GeS2Se2Sn (#1) by r²SCAN+D3(BJ) -> formation energy -0.39 eV/atom
Hf2PtSe4Te2, Sb atom occupying a Te lattice site (SbTe) (next to 2 Hf and 1 Pt) in a sheet, 1-in-10 replacement by PBEsol (remark: doubtful) -> work function 4.64 eV
Ru4RhAl5 (P4/m), (110) surface, 9.4 Å film by r2SCAN -> surface energy 2.82 J/m2
(100) Co3Ta surface (#139), 3.6-Å-thick slab by HSE12s (remark: doubtful: it includes the strain energy of another functional's geometry) -> surface energy 0.19 J/m2
CoO8Sr4Ti (#65), neutral missing Sr atom (VSr) (site 2 of 2), supercell of 28 atoms by r2SCAN -> mean outward shift of the defect site's first shell of neighbours 0.096 Å, largest shift of a host atom 0.212 Å
FH2K3 (#139), neutral missing H atom (VH), supercell of 30 atoms by AM05 -> net spin moment of the cell 1 μB, largest spin moment on one atom 0.145 μB
(100) CuGdOSe surface (#129), 3.9-Å-thick slab by HSE06 (remark: doubtful: it includes the strain energy of another functional's geometry) -> surface energy 0.68 J/m2
NaSnF2Cl (P21/m), (001) surface, 7.7 Å film by LDA (remark: doubtful: it includes the strain energy of another functional's geometry) -> surface energy 0.34 J/m2
Ca2Ga2Mg2Sr (#166) by r²SCAN+SOC -> density of states within about 0.2 eV of the Fermi level 0.354 states/eV per atom
(11-20) Cd2S3SeZn2 surface (#160), 8.0-Å-thick slab by HSE06 -> ionization energy 6.54 eV
Ni5Pd (#164) by vdW-DF-C09 (remark: doubtful: it includes the strain energy of another functional's geometry) -> formation energy 0.07 eV/atom
(100) BiSbSc2 surface (#57), 8.3-Å-thick slab by HSE06 (remark: doubtful) -> theoretical smallest direct gap 0.208 eV